DFT results

| Crystal | Theory | Volume per atom [A^3/atom] |
|---|---|---|
| stannite CuMn$_2$InSe$_4$ | r²SCAN | 25 |